First-principles data

ωB97M-V with measured sublimation enthalpies and rev-vdW-DF2's formation energy of the solid predicts that the reaction 2 Al(C2H5)3(g) + 1/2 [RhCl3]2(g) → RhAl(s) + AlCl3(g) + 3 C2H4(g) + 3 C2H6(g) (remark: this method missed its lab check) has a reaction enthalpy at 298 K of -7.26 eV.
DD-RSH-CAM gives manganese at an interstitial site ($\mathrm{Mn_{i}}$) in sinoite (disilicon dinitride oxide) (remark: a lower state may be missing; this method missed its lab check on levels) a zero-phonon energy for hole capture at a centre of charge +1 of 5.43 eV, a reorganization energy for hole capture by the q = +1 defect of 0.89 eV, a mean phonon energy of the q → q + 1 hole-capture transition with q = +1 of 78 meV, a classical hole capture barrier (q = +1) of 5.82 eV, a luminescence peak if a centre of charge +1 captures a hole radiatively of 4.54 eV and a PL FWHM (300 K, hole capture, initial charge +1) of 0.65 eV.
GGA-PBEsol predicts that moly disilicide (I4/mmm) (C11b structure, in shear on (110) along [1-11], other stresses relaxed) (remark: the same calculation in r2SCAN missed its lab check) has an ideal shear strength τ$_{max}$ (first peak of true stress vs. strain) of 29.6 GPa.
ωB97X-D3(BJ) predicts that the gas-phase formation of IrF$_{5}$I and AlFI$_{2}$ from IrF$_{6}$ and AlI$_{3}$ via ligand exchange has a reaction entropy change ΔS at 298 K and a pressure of 1 bar of 42.3 J/(mol K) and a zero-point vibrational energy contribution to the heat of reaction of -3.2 kJ mol⁻¹.
TASK gives YNi$_{2}$Ge$_{2}$ (I4/mmm) (remark: not checked against measurements) a ballistic conductance per unit area across the (001) plane of 0.695 ×10¹⁵ S/m², a ballistic conductance per unit area across the (100) plane of 0.624 ×10¹⁵ S/m², a ballistic conductance per unit area across the (110) plane of 0.604 ×10¹⁵ S/m², a ballistic conductance per unit area across the (101) plane of 0.659 ×10¹⁵ S/m², a ballistic conductance per unit area across the (111) plane of 0.624 ×10¹⁵ S/m² and a ⟨G/A⟩ in the ballistic limit, averaged over all plane normals of 0.663 ×10¹⁵ S/m².
r²SCAN predicts that an In atom (bonded to 5 O; to 6 O without the defect; 2.53 Å from the defect) at an O vacancy (charge +2; the missing O was bonded to 4 In; nearest metals In at 1.7 Å, In at 2.1 Å, In at 2.3 Å, In at 2.5 Å and Zn at 3.2 Å) in amorphous In-Ga-Zn oxide (In:Ga:Zn = 5:1:6) (remark: such values missed their lab check, which had only other elements; a learned potential made the glass; includes a lasting rearrangement of the glass) has a C_Q(¹¹⁵In) of -96 MHz and an EFG asymmetry parameter η of 0.86.
HSE06 at r2SCAN's lattice gives Sc on Si's site next to interstitial H in 4H-SiC (P63mc) (4H polytype, charge -2, Cs symmetry, local vibrational mode: the 2nd highest of 3) a vibrational wavenumber in the harmonic approximation using a cell with 96 sites and a single k point of 1337 cm⁻¹.
r²SCAN predicts that interstitial chlorine ($\mathrm{Cl_{i}}$) diffusion in cubic diamond (carbon) (path: the lowest for long-range travel, charge -1) (remark: a change of spin could lower the barrier; this method missed its lab check) has a lowest eigenvalue of the saddle-point elastic dipole tensor relative to the orientation-averaged ground state (positive for lattice expansion) of -19.6 eV, an intermediate principal value of the saddle-point elastic dipole tensor relative to the orientation-averaged ground state (positive = expansive) of 14.2 eV and a max. principal value of the migration dipole tensor, transition state minus orientational average of the ground state (> 0 for expansion) of 16.6 eV.
r²SCAN predicts that an In atom (bonded to 5 O at 2.00 to 2.29 Å) in amorphous oxide with a metal composition of In:Ga:Zn = 2:2:1 (defect-free, quenched sample 7) (remark: such values missed their lab check, which had only other elements; a learned potential made the glass) has a C_Q(¹¹⁵In) of -403 MHz and an EFG asymmetry parameter η of 0.35.
optB88-vdW//rev-vdW-DF2 gives the conversion of adsorbed CH$_{2}$C(O)CC(CH)O and adsorbed oxygen into adsorbed CH$_{2}$C(O)CC(C)O and adsorbed OH on Mo(110) (remark: not checked against measurements) a reaction energy at infinite separation of the adsorbed species of 0.76 eV.
rev-vdW-DF2 gives the reaction CH$_{3}$F* → CH$_{3}$* + F* on Ru/Si-terminated CsCl-type RuSi(110) (remark: this method missed its lab check) an E$_{a}$ from the adsorbed reactant of 1.04 eV and an apparent activation energy relative to the gas-phase reactant of 0.83 eV.
transition-state theory on optB88-vdW//r2SCAN+rVV10 predicts that the reaction HfCp(NMe2)3 → C11H22HfN3* + H* (by C-H scission; HfCp(NMe2)3 = (cyclopentadienyl)tris(dimethylamido)hafnium) at a full inhibitor layer of ethanol (bound by EtOH → C2H5O* + ½ H2; 4.7 per nm²) on clean (111) surface of copper (1.48 nm² cell, gas at 10 Pa) (remark: not checked against measurements; a product has no bond to the surface, and might desorb; assumes that the H is carried off; the inhibitors move aside, over an unknown barrier; with estimated vibrations) has a log10(net TOF / s⁻¹) at 150 °C, without competing reactions of -8.2, a log10(net TOF / s⁻¹) at 250 °C, without competing reactions of -7.1 and a log10(net TOF / s⁻¹) at 350 °C, without competing reactions of -6.4.
HSE gives arsenic at an interstitial site ($\mathrm{As_{i}}$) in quartz (silicon(IV) oxide) (P3$_{2}$21) (remark: a lower state may be missing; a further charge may be stable; this method missed its lab check) a maximum stable charge state of 3 e and a minimum stable charge state of -3 e.
GGA-PBEsol predicts that the Rh/Rh via interface, fcc (111) on both sides, with 7.1 N atoms/nm² at the interface (listed from the bottom up, close-packed rows parallel, the two leads twinned) (remark: the same calculation in r2SCAN missed its lab check; an idealized interface) has a work of separation for the easiest cleavage plane of 2.62 J/m^2.
r2SCAN+rVV10 gives NiCp2 adsorbed on hydroxylated monoclinic HfO2(-111), with 2.3 terminal OH and 2.3 bridging OH per nm² (coverage 0.76 per nm², intact) a surface deformation energy of 0.16 eV, an energy cost of distorting the adsorbate from its free geometry to its adsorbed geometry of 0.03 eV, an interaction energy between the deformed adsorbate and the deformed surface of -1.11 eV and a nonlocal vdW term of the adsorption energy of -0.48 eV.
PBEsol (partly with r2SCAN force constants) + T-matrix and Boltzmann transport gives a hafnium-for-aluminum substitution ($\mathrm{Hf_{Al}}$) in wurtzite aluminium nitride (charge +1, no free-carrier scattering, 1e20 defects/cm³) (remark: the same calculation in r2SCAN missed its lab check on dopants that give free carriers; the defect's scattering is probably a little low) an average rate of phonon scattering by defects at 2 THz of 13 ns⁻¹, an average rate of phonon scattering by defects at 3 THz of 410 ns⁻¹, an average rate of phonon scattering by defects at 4 THz of 330 ns⁻¹, an average rate of phonon scattering by defects at 6 THz of 84 ns⁻¹, an average rate of phonon scattering by defects at 8 THz of 85 ns⁻¹ and an average rate of phonon scattering by defects at 12 THz of 71 ns⁻¹.